compound, case, theory, remark, result
Al2Cl6 on hydroxylated α-Al2O3(0001) with 15.3 bridging OH per nm², "intact molecule, surface coverage 0.73 nm^-2", r²SCAN+rVV10, "not checked against measurements; partly dissociated, with a bond stretched by over 18%", adsorption energy (negative if bound) -3.24 eV
CN adsorbate on the (101) surface of α-cristobalite SiO2 with a single silanol coverage of 4.9 per nm², "intact molecule, surface coverage 0.61 nm^-2", rev-vdW-DF2//r²SCAN+rVV10, "the same calculation in r2SCAN+rVV10 missed its lab check; at best metastable, as a reacted form is lower in r2SCAN+rVV10", adsorption energy (negative if bound) -0.61 eV
Si(nPr)(OMe)3 adsorbed on β-Si3N4(0001) with 6.0 F and 6.0 NH per nm², "intact molecule, surface coverage 0.67 nm^-2", r²SCAN+rVV10, not checked against measurements, adsorption energy (negative if bound) -0.83 eV
"HF at the mono-H-terminated Si(110) surface, one H per topmost Si", "intact molecule, surface coverage 0.80 nm^-2", RPA@PBEsol//r²SCAN+rVV10, not checked against measurements, adsorption energy (negative if bound) -0.05 eV
RuO4 on the 0.5 ML threefold-O (2×1) precovered Mo(110) surface, "intact molecule, surface coverage 0.89 nm^-2", rev-vdW-DF2, "not checked against measurements; partly dissociated, with a bond stretched by over 18%; at best metastable, as a reacted form is lower in r2SCAN+rVV10; a bond of the surface opens", adsorption energy (negative if bound) -5.82 eV
"atomic F adsorbed on chlorinated monoclinic HfO2(-111), with 2.3 terminal Cl and 6.9 bridging Cl per nm²", 0.76/nm² coverage, HSE06-D3//r²SCAN+rVV10, not checked against measurements, adsorption energy (negative if bound) -2.80 eV; adsorption energy (against half a free F2 molecule) -2.03 eV
"AlH3(NMe3) adsorbed on Ru(0001), with a full layer of H in fcc hollows", "intact molecule, surface coverage 0.99 nm^-2", vdW-DF2, not checked against measurements, adsorption energy (negative if bound) -0.24 eV
CH3Br on the mixed nitrogen/titanium-terminated TiN (100) surface, -, optB88-vdW//rev-vdW-DF2, the same calculation in rev-vdW-DF2 missed its lab check, "adsorption energy (negative if bound) -0.56 eV; formation energy (against CH4(g), HBr(g) and H2(g)) 0.17 eV"